According to rev-vdW-DF2, the band of the bend of SiH bonded to three Si (the higher in wavenumber of 2 such; one mode per cell) at the reacting site after the step BH3(g) → BH2* + H* (at the two atoms of one dimer (bare Si and bare Si)) on adsorbate-free Si(001)-(2x1) (in-plane cell area of 2.4 nm²) (remark: not checked against measurements; the product may have lower forms) has an IR intensity per cell with the field normal to the surface of 0.0 km/mol.